First-principles data

r²SCAN predicts that germanium(II) sulfide (space group P212121) has a ∂Eg/∂p of -69.2 meV/GPa, a computed derivative of the band gap with respect to ln V of 1.48 eV, a computed volume deformation potential of the minimum direct band gap of 1.87 eV and a K of 21.4 GPa. In experiments on GeS (alpha-SnS type, Pnma), the bulk modulus is 40.7 GPa. r2SCAN+rVV10 predicts that Sc2Se5O13 (space group P-1) has an average Bader charge of Sc of 2.18 e, an average Bader charge of Se of 2.13 e and an average Bader charge of O of -1.15 e.